When Cd4CaBaAs4 (Cmmm, #65) is calculated with SCAN, the volume is 25.1 Å³/atom.
We ran PET-OMat-S (machine-learned potential) on AlGa4P5 (I-4m2, #119) and found that its volume is 20.9 Å³/atom.
When Ag2SbGaTe4 (C2) is calculated with PBEsol, the volume is 32.9 Å³/atom.
We ran PBEsol on TiHf3C2S2 (P-3m1, #164) (+1.2% (0001) biaxial strain) and found that its volume is 14.1 Å³/atom.
We ran PBEsol on Sr2PbB3P3O15 (C2) (+2% uniaxial strain along [100]) and found that its volume is 11.8 Å³/atom.
When ZnCdTe2 (Pna21, #33) (-1.2% strain applied along the [001] axis) is calculated with PET-OMat-S (machine-learned potential), the volume is 32.6 Å³/atom.
We ran PBEsol on NpSi3 (P4/mmm, #123) (+0.8% (001) biaxial strain) and found that its volume is 15.7 Å³/atom.
We ran r2SCAN on PdNiCo6 (Pm, #6) (Pm site ordering, fraction of unlike pairs = 56%) and found that its volume is 11.3 Å³/atom.
When Sr2CaRuO6 (I4/m) (-0.8% biaxial strain in the (001) plane) is calculated with LDA, the volume is 12.7 Å³/atom.
When SnGe3P4 (C2/m, #12) is calculated with PET-OMAD-S+D3(BJ) (machine-learned potential), the volume is 21.3 Å³/atom.
When NiZrGe (Pnma, #62) (-1% strain applied along the [010] axis) is calculated with r2SCAN, the volume is 15.5 Å³/atom.
We ran PBEsol on AlMn (P4/mmm, #123) and found that its volume is 12.8 Å³/atom.